Calculated properties

With r2SCAN on HSE06 geometries, we obtain for Al on Si's site next to S on O's site in α-quartz SiO2 (space group P3221) (charge 0, spin 1/2, about C1 symmetry, nucleus: O with 2 Si at 1.59 to 1.62 Å, 3.02 Å from the atom with the most spin) (remark: in a test radical the isotropic part was over 25% off the all-electron value) an isotropic ¹⁷O hyperfine coupling a of -4.07 MHz and an axial ¹⁷O hyperfine coupling b (A∥ = a + 2b) of -5.67 MHz.
Calculations on an O atom (bonded to 2 In, 1 Ga and 1 Zn; 3.83 Å from the defect) at an O vacancy (charge +2; the missing O was bonded to 1 In, 1 Ga and 2 Zn; nearest metals Ga at 2.3 Å, Zn at 2.3 Å, Zn at 2.5 Å, In at 2.6 Å and Zn at 3.1 Å) in amorphous In-Ga-Zn oxide (In:Ga:Zn = 3:2:1) with r²SCAN (remark: such values missed their lab check; a learned potential made the glass) yield a quadrupole coupling C_Q of ¹⁷O of 2.15 MHz and a field-gradient asymmetry η of 0.29.
With LAK ΔSCF on r2SCAN geometries, we obtain for a Zn atom (neighbours O at 1.92, 2.00 and 2.09 Å; H at 1.67 Å; nearest metal Zn at 2.87 Å; 1.67 Å from the defect) at an O vacancy holding two H (charge +2; as one H on metal and a hydroxyl; the missing O was bonded to 4 Zn; nearest metals Zn at 1.9 Å, Zn at 1.9 Å, Zn at 2.3 Å, Zn at 2.9 Å and Zn at 3.1 Å) in amorphous Ga-Zn oxide (Ga:Zn = 1:5) (remark: not checked against measurements; a learned potential made the glass; without the cell's charged background, about 0.2 eV higher per unit of positive charge) a core-level Zn 2p binding-energy shift (relative to its element's mean in the defect-free film) of 0.98 eV.
Calculations on gaseous CO2 (name: carbon dioxide) with binary-encounter-Bethe (BEB) theory on G0W0 levels//ωB97X-D3(BJ) (remark: not checked against measurements) yield a total electron-impact ionization cross section at 200 eV of 3.65 Å², a total electron-impact ionization cross section at 500 eV of 2.33 Å² and a total electron-impact ionization cross section at 1000 eV of 1.47 Å².
Calculations on N2O on Me-amd-precovered Ru(0001) (3.1 Me-amd/nm²) (1.59 nm² cell, Me-amd: N,N'-dimethylacetamidinate) with r2SCAN+rVV10//rev-vdW-DF2 (remark: the same calculation in rev-vdW-DF2 missed its lab check on clean surfaces; an adsorbed state may be short-lived; the clean surface's cell may differ in width) yield a change in adsorption energy from the clean surface (positive if weaker) of -0.03 eV.
Calculations on an N atom (in a molecule with no bond to the surface; bonded to 2 C and Zr; accepting an H bond from N; one of 3 alike) of intact adsorbed ZrCp(NMe2)3 on (0001) surface of β-Si3N4 with NH2 and NH coverages of 6.0 and 6.0 nm⁻² (adsorbate coverage of 0.67 per nm²) with HSE06 ΔSCF on r2SCAN+rVV10 geometries (remark: not checked against measurements) yield a core-level N 1s binding-energy shift (relative to N bonded to 2 C and Zr in gaseous ZrCp(NMe2)3, a mean over 3 such atoms) of -0.54 eV.
Calculations on SiHBr2* → SiBr2* + H* on the Si-terminated Mo5Si3(110) surface with rev-vdW-DF2 (remark: not checked against measurements) yield a reaction energy (each species adsorbed separately) of -0.14 eV.
With r2SCAN+rVV10//rev-vdW-DF2, we obtain for Si3H8* → SiH3SiH2SiH2* + H* on Co/Si-terminated CoSi(100) with 1.3 iPr-amd per nm² (1.56 nm² cell, iPr-amd: N,N'-diisopropylacetamidinate) (remark: the same calculation in rev-vdW-DF2 missed its lab check on clean surfaces' barriers; an adsorbate has partly split; an adsorbed state may be short-lived; it may split as it lands; no saddle, as the path falls straight to the products; the slab's lower magnetic state isn't used) an energy of the proposed path's top above the adsorbed reactant of 0.36 eV.
Calculations on He bound to the Al vacancy in TiAlN2 (space group No. 141) with r²SCAN (remark: not checked against measurements; the lone vacancy reconstructs, with one Ti atom moved from its own site to a site of Al) yield a log10 of the vacancies per host atom needed to trap half of the He (100 °C) of -54.3, a log10 of the vacancies per host atom needed to trap half of the He (400 °C) of -30.1 and a log10 of the vacancies per host atom needed to trap half of the He (800 °C) of -18.9.
Calculations on the Ga-C pair (Ga_Al–C_O) in alpha-Al2O3 (space group No. 167) (charge -1, spin 1/2, about C1 symmetry, nucleus: O with 3 Al at 1.85 to 1.93 Å and 1 Ga at 1.94 Å, 3.01 Å from the atom with the most spin) with DD-PBE0 on HSE06 geometries yield an isotropic ¹⁷O hyperfine coupling a of -9.31 MHz, an axial ¹⁷O hyperfine coupling b (A∥ = a + 2b) of -2.54 MHz, a quadrupole coupling eQVzz/h of ¹⁷O of 2.31 MHz and a net spin on the atom (in its Voronoi cell) of 0.014 electrons.
With DD-RSH-CAM, we obtain for a Nb dopant on a B site (Nb_B) in zincblende BN a zero phonon line (hole capture at charge 0) of 3.75 eV, a relaxation energy (hole capture at charge 0) of 0.46 eV, a mean phonon energy (hole capture at charge 0) of 133 meV, a lower bound on the Huang Rhys factor (hole capture at charge 0) of 3.4, a classical barrier to nonradiative capture (hole capture at charge 0) of 5.92 eV and an emission peak if radiative (hole capture at charge 0) of 3.30 eV.
Calculations on the aqueous equilibrium [Ga(H2O)6]³⁺ + C4H13N3 ⇌ [Ga(C4H13N3)(H2O)3]³⁺ + 3 H2O (ligand, in any protonation state: diethylenetriamine) with PBE0-D3(BJ)/SMD//B3LYP-D4 with 12 explicit outer waters (remark: the same calculation in ωB97M-V/SMD missed its lab check; the method's mean absolute error on like measurements is 3.3 log units) yield a log10 of the binding constant at 25 °C of 18.0.
With rev-vdW-DF2//r2SCAN+rVV10, we obtain for the reaction Pb(HCOO)2* → Pb vacancy + Pb(HCOO)2(g) at a top Pb atom (originally bonded to 7 F) on β-PbF2(111) surface (cell area 1.35 nm²) (remark: not checked against measurements; may include a rearrangement of the surface; the vacancy's form may be peculiar to r2SCAN+rVV10) a desorption energy of the etch product of 2.22 eV.
Calculations on boron in place of an ruthenium atom in amorphous Ru80P20 (averaged over sites) with r²SCAN (remark: a learned potential made the glass) yield a Bader charge of B of -0.09 e, a Bader volume of B of 8.1 Å³, a magnetic moment of B of 0 μB and a distance from B to its nearest atom of 2.12 Å.
Calculations on CH3CH(CH3)OH(ads) → CH3C(CH3)OH(ads) + H(ads) on MeCp-covered Ir(111) (1.9 MeCp/nm²) (A = 1.61 nm²) with RPBE//rev-vdW-DF2 (remark: any barrier to entering the layer is left out) yield an energy of the transition state relative to the gas-phase reactant of 1.39 eV.
Calculations on the reaction Ga(CH3)2* + H* → GaCH3* + CH4(g) (elimination from an adsorbed fragment; the group's CH3 leaves with the other site's H) at the two atoms of one dimer (Ge-Ga(CH3)2 and Ge-H) on otherwise H-covered Ge(001) with a (2×1) reconstruction (surface supercell of 2.56 nm²) with transition-state theory on r2SCAN+rVV10 (remark: not checked against measurements) yield a log10 of the rate constant of crossing the barrier in s⁻¹ (300 °C) of -2.0, a log10 of the rate constant of crossing the barrier in s⁻¹ (400 °C) of 0.1 and a log10 of the rate constant of crossing the barrier in s⁻¹ (500 °C) of 1.7.
With r2SCAN+rVV10 on r2SCAN geometries, we obtain for one impact of a neutral 25 eV Kr atom on freestanding 1LG (incident along the normal, aimed at a point 0.1 Å from the highest C atom, on a line that passes 0.10 Å from C at the top and 1.36 Å from C at the top, slab at 0 K, at the moment of the greatest force on the projectile) (remark: not checked against measurements; one trajectory, not a mean) a potential energy (relative to the slab at rest and the projectile far away) of 10.10 eV.
Calculations on ruthenocene (RuCp2) on the adsorbate-free Re(0001) surface (not dissociated, surface concentration 0.95E14 cm-2) with r2SCAN+rVV10 (remark: partly dissociated, with a bond stretched by over 18%; at best metastable, as a reacted form is lower in r2SCAN+rVV10) yield a deformation energy of the surface of 0.46 eV, a deformation energy of the adsorbate of 6.09 eV, an interaction energy of the deformed adsorbate and surface of -9.16 eV and a nonlocal dispersion term of the adsorption energy of -1.17 eV.
Calculations on the gas-phase conversion of SiBr4 to SiBr3SiCl3 via silylation by SiHCl3 with release of HBr with r2SCAN-D4//ωB97X-D3(BJ) (remark: not checked against measurements) yield an activation enthalpy at 298 K (from separated reactants, singlet path) of 254.6 kJ/mol.
Calculations on a Cu dopant on a Zr site (Cu_Zr) in HfZrO4 (space group No. 65) with r²SCAN yield a Bader charge of the Cu atom (defect charge +3) of 1.52 e, a Bader charge of the Cu atom (defect charge +2) of 1.49 e, a Bader charge of the Cu atom (defect charge -1) of 1.50 e, a Bader charge of the Cu atom (defect charge -2) of 1.29 e and a Bader charge of the Cu atom (defect charge -3) of 0.85 e.
With PBEsol on r2SCAN+rVV10 geometries, we obtain for a free-standing (0001) film of 7 cation layers cut from wurtzite (P63mc) GaN (2×2 cell, with 3 × (OH⁻ added on the positive face and H⁺ added on the negative face), doped with 1 In for Ga per 35 Å² cell, dopants in the middle layers) (remark: not checked against measurements) a solution energy (taking up wurtzite InN and giving off wurtzite GaN) of 0.474 eV per In.
Calculations on (001)-oriented polar orthorhombic Hf0.5Zr0.5O2 (space group Pca2_1) between short-circuited titanium-terminated TiN(111) electrodes (8 cation planes thick, ordered alloy, rock-salt TiN strained to fit the film, abrupt single-domain model, polarization counted from cubic fluorite, polarized from bottom to top, with one added O atom between cation planes 3 and 4 from the bottom, one per 79 Å², neutral cell, planes counted from the interface that the polarization points away from) with r2SCAN+rVV10 (remark: not checked against measurements; the film became distorted at an interface) yield a mean cation Bader charge in cation plane 1 of 2.24 e, a mean cation Bader charge in cation plane 2 of 2.66 e, a mean cation Bader charge in cation plane 3 of 2.66 e, a mean cation Bader charge in cation plane 4 of 2.67 e, a mean cation Bader charge in cation plane 5 of 2.67 e and a mean cation Bader charge in cation plane 6 of 2.66 e.
With harmonic transition-state theory on r2SCAN+rVV10//rev-vdW-DF2, we obtain for the reaction Al(CH3CH(CH2)CH3)* + H* → Al* + CH3CH(CH3)CH3* on Al/Cu-terminated η2-CuAl(001) (axes b < c < a) (remark: the same calculation in rev-vdW-DF2 missed its lab check on barriers) a log10 of the backward rate constant in s⁻¹ (300 °C, per site at unit coverages) of 0.4.
Calculations on CH3CHO adsorbed on Al/Ru-terminated RuAl(110) with rev-vdW-DF2 yield a C-O bond length within the adsorbate of 1.38 Å.